{"compound": "InAl₂PAs₂", "space_group": "P3m1, No. 156", "method": "PBEsol", "calculated widest DOS gap near the Fermi level EF [eV]": 0.884, "calculated gap between the highest occupied and lowest unoccupied levels [eV]": 0.884}
{"compound": "Bi2S2Se", "space_group": "Immm", "system": "(010) surface, 11.1 Å film", "method": "LDA", "EA [eV]": 4.58}